DFT results

[DFT-PBEsol] tetragonal Mg2PdSn2 [I4_1/amd, #141], (1 0 1) surface, 9.1 Å thick layer: density of states within about 0.2 eV of the Fermi energy = 0.220 states/eV per atom